At the PBEsol ΔSCF on r²SCAN+rVV10 geometries level, a surface Ti atom (bonded to 5 N, and to Br of the adsorbate; level with the adsorbate-free surface's top heavy atom; one of 4 alike) beside intact adsorbed TiBr4 on pristine TiN (100) facet (coverage 0.86 per nm²) (remark: its lab check passed, but had no case like this) shows a core-level Ti 2p3/2 binding-energy shift (relative to the substrate's own line) of 0.10 eV.
At the HSE06 on r²SCAN+rVV10 geometries level, Y/Ti co-doped o-HfO₂ (nonpolar Pbcn, 12.5 cation% Y, 6.25 cation% Ti, 3.12% of O sites vacant for charge compensation) (stress-free, one quasi-random Hf26Y4Ti2O62 cell) (remark: not checked against measurements) shows a theoretical band gap (counting any defect levels) of 4.95 eV.
According to r²SCAN+rVV10//rev-vdW-DF2, the surface dissociation step CH₂N(CH)CH₂CH₂N* + * → CHN(CH)CH₂CH₂N* + H* on Co/Si-terminated CoSi₂(110) (remark: the same calculation in rev-vdW-DF2 missed its lab check) has an activation barrier from the adsorbed reactant of 0.50 eV.
According to harmonic transition-state theory on rev-vdW-DF2, the reaction Ti(CH3)Cl3* + H* → Ti(CH3)Cl2* + HCl* on Si-terminated C54-TiSi2(111) precovered with 17.6 H per nm² (1.36 nm² cell) (remark: this method missed its lab check on clean surfaces' barriers; the surface itself rearranges; the layer rearranges into a higher form than its reference, and a lower one may exist; it may split as it lands; the layer has a lower arrangement that the search missed; the barrier may be far too high, as the path may not begin at the reactant's lowest pose; the search may have missed a lower arrangement of the layer; may include a further rebuilding of the surface; may be too fast, as any rise to the separated fragments isn't counted) has a log10 of the forward rate constant in s⁻¹ (200 °C, per site at unit coverages) of -17.8, a log10 of the forward rate constant in s⁻¹ (300 °C, per site at unit coverages) of -12.2 and a log10 of the forward rate constant in s⁻¹ (400 °C, per site at unit coverages) of -8.2.